Q: What does MN12-SX give for C2H10N2OTe3W (P2_1/c)?
A: The calculated minimum vertical band gap is 1.974 eV.